First-principles data

formula	system	functional	deformation energy of the surface [eV]	deformation energy of the adsorbate [eV]	interaction energy of the deformed adsorbate and surface [eV]	nonlocal dispersion term of the adsorption energy [eV]	zero-point energy change on adsorption [eV]	highest harmonic wavenumber of the adsorbate [cm-1]
CF4 adsorption on Si(100)-2×1 with a single F on each atom of every dimer	coverage 0.85 per nm², intact	r²SCAN+rVV10	0.01	0.01	-0.29	-0.18	0.02	1252